Calculated properties

Formula	Space group	System	Method	Remark	IP [eV]
CaMn3(P2O7)2	P21/c	(010) surface	r2SCAN+U	-	7.25
ordered Mg₀.₇₅Hg₀.₂₅S	I4̄2m	(102) surface	r2SCAN+rVV10	-	6.45
MgH₂	Pbca	(121) surface	r2SCAN	-	5.59
CuIn₂S₃I	Cm	(010) surface	r2SCAN	-	5.47
NaGaGe2O6	C2/c	(110) surface	r2SCAN+rVV10	-	8.01
NiPt₃O₆	Cmmm	(021) surface	r2SCAN+U+rVV10	-	6.12
BaTbAgS₃	C2/m	(100) surface	r2SCAN	4f levels left out	4.80
MgIn₂O₄	Imma	(110) surface	r2SCAN	-	5.63
PbTb₂Te₄	P2/m	(001) surface	r2SCAN+rVV10	4f levels left out	4.55
Mg₂VN₃	Cmc2₁	(100) surface	r2SCAN	-	4.36
Mg₂NbN₃	C2/c	(201̄) surface	r2SCAN	-	5.03
Sr₂RhO₃	Immm	(001) surface	r2SCAN	-	2.40
La₄PdO₈	Cmmm	(110) surface	r2SCAN+U+rVV10	-	4.04
Tl₂HfTe₃	P2₁/m	(001) surface	r2SCAN	-	3.95
Sr2ZnSi2O7	P-421m	(101) surface	r2SCAN	-	5.58
PbCd₂O₄	Pbam	(111) surface	r2SCAN	-	6.19